Calculated properties

O replacing As at a full screw dislocation in GaAs (No. 216) (Burgers vector 1/2⟨110⟩, line along ⟨110⟩, core structure: glide set, reconstructed with a double period, one defect per 16.0 Å of line) was studied in HSE06 on r2SCAN geometries (remark: the same calculation in r2SCAN missed its lab check in Si), where its defect–dislocation binding energy at E_F = E_V + 0.17 eV, positive for attraction equals 1.54 eV and its defect–dislocation binding energy at E_F = E_V + 1.16 eV, positive for attraction equals 2.46 eV.
Zirconium interstitial at the 30° Shockley partial in Si (No. 227) (Burgers vector 1/6⟨112⟩, line along ⟨110⟩, glide plane (111), core structure: glide set, with its core atoms paired along the line, one defect per 15.4 Å of line) was studied in HSE06 on r2SCAN geometries (remark: the same calculation in r2SCAN missed its lab check), where its binding energy to the dislocation in charge state +1 (positive = attractive) equals 0.71 eV and its binding energy to the dislocation in charge state 0 (positive = attractive) equals 0.95 eV.
Within HSE06 on r2SCAN geometries, sodium interstitial at the 30° Shockley partial in Ge (No. 227) (Burgers vector 1/6⟨112⟩, line along ⟨110⟩, glide plane (111), core structure: glide set, with its core atoms paired along the line, one defect per 16.1 Å of line) (remark: the same calculation in r2SCAN missed its lab check in Si; an electronic state is unsure) is found to have a defect–dislocation binding energy at E_F = E_V + 0.11 eV, positive for attraction of 1.34 eV and a defect–dislocation binding energy at E_F = E_V + 0.61 eV, positive for attraction of 1.34 eV.
Si-site Cr at the Si core of the 90° Lomer dislocation in SiC (No. 216) (Burgers vector 1/2⟨110⟩, line along ⟨110⟩, glide plane (001), core structure: 5/7 ring, one defect per 12.3 Å of line) was studied in HSE06 on r2SCAN geometries (remark: the same calculation in r2SCAN missed its lab check in Si; the crystal between the cell's cores is strongly sheared), where its defect–dislocation binding energy at E_F = E_V + 0.34 eV, positive for attraction equals 0.74 eV and its defect–dislocation binding energy at E_F = E_V + 2.18 eV, positive for attraction equals 1.39 eV.
Within dielectric-dependent r2SCAN hybrid on r2SCAN geometries, In substituting for P at the P core of a 90° Shockley partial in InP (No. 216) (Burgers vector 1/6⟨112⟩, line along ⟨110⟩, glide plane (111), core structure: glide set, with the double-period reconstruction, one defect per 16.7 Å of line) (remark: the same calculation in r2SCAN missed its lab check in Si) is found to have an E_b to the dislocation (E_b > 0 attractive), E_F at midgap, q_core = 0, q_bulk = +1 of 2.14 eV.
Within DFT-r2SCAN, interstitial oxygen at the 90° Shockley partial with an antimony core in GaSb (No. 216) (Burgers vector 1/6⟨112⟩, line along ⟨110⟩, glide plane (111), core structure: glide set, with the double-period reconstruction, one defect per 17.3 Å of line) (remark: this method missed its lab check in Si) is found to have a defect–dislocation binding energy at E_F = E_V + 0.07 eV, positive for attraction of 0.70 eV and a defect–dislocation binding energy at E_F = E_V + 0.35 eV, positive for attraction of 0.91 eV.